DFT results

We ran RPBE on rescaled rev-vdW-DF2 geometries on Rh(111) with one top-layer Rh atom replaced by H (H sits at the side of the vacancy, whose formation is included) (remark: the same calculation in rev-vdW-DF2 missed its lab check on pure metals) and found that its substitution energy (H taken from gaseous ½ H2, Rh returned to solid Rh) is 0.89 eV and its E_seg (vs. equivalent site 4.3 Å deep, negative when this site is preferred) is -0.95 eV. When Pd substituting for one Mo atom at a depth of 1.1 Å in Si-terminated tetragonal MoSi2(112) is calculated with r2SCAN+rVV10 on rescaled rev-vdW-DF2 geometries (remark: the same calculation in rev-vdW-DF2 missed its lab check on pure metals; metastable, as a structure with a displaced host atom lies lower), the Pd-for-Mo substitution energy vs. solid palladium and molybdenum is 1.04 eV and the E_seg (vs. equivalent site 5.0 Å deep, negative when this site is preferred) is -0.95 eV.